DFT results

La2Ag3Zn (Cm) by DFT-r2SCAN → net magnetization 0.00 μ_B/atom
Mg3Te2Se (R-3m) by r2SCAN+rVV10 → net magnetization 0.00 μ_B/atom
Cu2InGaS4 (I-42m) by r2SCANh → net magnetization 0.00 μ_B/atom
SrIn (Fdd2) by DFT-r2SCAN → net magnetization 0.00 μ_B/atom
Sc2VO5 (P1) by DFT-r2SCAN (remark: the magnetic order is undecided) → net magnetization 0.12 μ_B/atom
orthorhombic CaHfO3 by DFT-HSE06 → net magnetization 0.00 μ_B/atom
MgTiF6 (R-3) by r2SCAN+U+rVV10 → net magnetization 0.00 μ_B/atom
SrZnBr4 (I41/a) by DFT-r2SCAN → net magnetization 0.00 μ_B/atom
BaAs8 (P-1) by DFT-r2SCAN → net magnetization 0.00 μ_B/atom
Ag2GeTe2S (Cmc21) by HSE06+D3 → net magnetization 0.00 μ_B/atom
TiGeSi (Cmcm) by DFT-r2SCAN → net magnetization 0.00 μ_B/atom
Li5CuAl2 (R-3m) by DFT-r2SCAN → net magnetization 0.00 μ_B/atom